First-principles data

GGA-PBEsol run on CaCuSi3 (I4mm, No. 107) finished: computed energy gap = 0.00 eV
GW (G0W0@r²SCAN) run on anti-Ruddlesden-Popper Ca4Sb2O (I4/mmm, No. 139) finished: computed energy gap = 2.16 eV
HSE06 hybrid DFT run on ordered Cs0.5K0.5S (Imm2, No. 44), same cell size and shape as CsRbS2 finished: computed energy gap = 2.81 eV
DD-r²SCANH run on LiCuTe (F-43m, No. 216) finished: computed energy gap = 2.15 eV